Computed values

Calculations on FePd in C2/m, monoclinic with PBEsol yield a volume per atom of 13 Å3/atom.

With rev-vdW-DF2, we obtain for W2TiSnS8 in P-6m2 an electronic DOS in a window of about ±0.4 eV centered on the Fermi energy of 0.226 states/eV per atom.

With LDA, we obtain for VSeTe in P-6m2 (-1.2% biaxial strain in the (0001) plane) a magnetization M of 0.2 μB per atom.

Calculations on MoTaN<sub>2</sub> in P-6, hexagonal with PW91 yield a volume per atom of 11 Å3/atom.